Computed values

compound & space group & case & functional & result \\
\hline
α-MgSO$_{4}$ & - & -0.75% uniaxial strain along [010] & PBE0@PBE & calculated energy gap 8.72 eV \\
hexagonal Mn$_{6}$SnBi & P$\bar{6}$m2 & - & PET-OMat-S (machine-learned potential) & ΔH$_{f}$ 0.21 eV/atom \\